Simulation summary

formula; space group; case; functional; remark; substitutional energy [eV]
Pt₂SnU; No. 194; Ga_Sn defect, 1 in every 8 substituted; PBEsol; -; 0.17
VWGeSi3; Amm2; Fe substituting for W, 1 in 6; PET-OMat-S (machine-learned potential); -; 0.28
Ba2Pd4ZnAs3; P-4m2; Au substituting for Pd (site 2 of 3), 1 in 16; HSE06; -; 0.63
Ra2ScWO6; Fm-3m; Ta substituting for W, 1 in 4; BEEF-vdW; doubtful: it includes the strain energy of another functional's geometry; -3.15
chalcopyrite As₂MgSi; No. 122; Rh_Mg defect, 1 in every 16 substituted; r2SCAN+rVV10; doubtful: it includes the strain energy of another functional's geometry; 2.31
AlCuNiZn; No. 99; Sn_Al defect, 1 in every 8 substituted; PET-OMat-S (machine-learned potential); -; 1.37
GeP; -; Se_P defect in a sheet, 1 in every 24 substituted; r2SCAN+SOC; doubtful: it includes the strain energy of another functional's geometry; 0.68
HfTaNb; P3m1; Ti substituting for Nb, 1 in 9; PBEsol; -; 0.11
Al₃Pt₁₂W; No. 123; Ni_Al defect (site 1 of 2), 1 in every 6 substituted; PBEsol; -; 3.01
Ca2Pt2Sn; C2/m; As substituting for Sn, 1 in 6; HSE06; -; -0.27
Ga₄IrPd₃Y₂; No. 115; Zn_Ga defect (site 2 of 3), 1 in every 12 substituted; BLYP; doubtful: it includes the strain energy of another functional's geometry; -0.12
HfPt2NiSi4; Pm; Al substituting for Si (next to 2 Ni), 1 in 16; r2SCAN; -; -0.38